Calculated properties

compound	symmetry	case	functional	result
Ni₃Cu₃V₂	#47	[010] axis strained uniaxially by +2.4%	PBEsol	electronic density of states near the Fermi level (within about 0.2 eV) 1.281 states/eV per atom; spin polarization near E_F 77.04 %; maximum site-projected spin moment 1.592 Bohr magnetons; E_strained − E_unstrained 1.457 meV/atom; axial stress under uniaxial loading (tensile positive) 1.995 GPa
Cu₅Ni	#65	at 10 gigapascals	PBEsol	electronic density of states near the Fermi level (within about 0.2 eV) 0.370 states/eV per atom
Cr₂Nb₂TaN₅	#44	-	r2SCAN	electronic density of states near the Fermi level (within about 0.2 eV) 0.397 states/eV per atom; spin polarization near E_F 3.33 %; maximum site-projected spin moment 2.759 Bohr magnetons
CuRh₈	#139	-	PBEsol	electronic density of states near the Fermi level (within about 0.2 eV) 1.652 states/eV per atom; Hill-averaged shear modulus G_H 136.3 GPa; Young's modulus (Voigt–Reuss–Hill average) 351.0 GPa; C11 476.5 GPa; C12 145.2 GPa; C13 205.4 GPa